Simulation summary

With MACE-MPA-0 (machine-learned potential), we obtain for C_i^{×} in bcc Ta (supercell size: 32 atoms, reference: pure elements) an E_f of -1.18 eV.

Calculations on Zr_Co^{×} in Zr4Co4BiSb3 (space group P-43m) (calculated in a cell of 24 atoms) with DFT-PBE (remark: doubtful) yield a net spin magnetization integrated over the cell of 5.003 Bohr magnetons.

With PBE+D3, we obtain for ZnAs (space group Pbca) a computed minimum vertical band gap of 0.624 eV.

Calculations on the (110) surface plane of orthorhombic tridymite (SiO2) (space group C2221) (4.4 Å thin film) with DFT-r2SCAN yield a surface energy σ of 0.65 J/m^2. In the lab, SiO2 (amorphous) shows a mean surface energy of 0.259 J/m² (296 K, surface in air, HF solution calorimetry).

Calculations on a neutral Pt vacancy in half-Heusler LaPtBi (space group F-43m) (24-atom cell, from the pure elements) with DFT-r2SCAN yield an E_f of 1.04 eV.

Calculations on v_O^{×} (site 4 of 4) in PbSi3O8 (space group C2) (supercell size: 24 atoms, reference: pure elements) with DFT-PBE (remark: doubtful: it includes the strain energy of another functional's geometry) yield an E_f of 2.33 eV.

With DFT-r2SCAN, we obtain for Ge_i^{×} in ordered ThSi0.5Ge0.5 (space group Pmc21) (calculated in a cell of 32 atoms) a maximum host-atom displacement of 0.563 Å.

Calculations on Hg_In in CoCuInSb (space group Pmn21) (1 in every 8 substituted) with PET-OMAD-S (machine-learned potential) yield a substitution energy E_sub of 0.61 eV.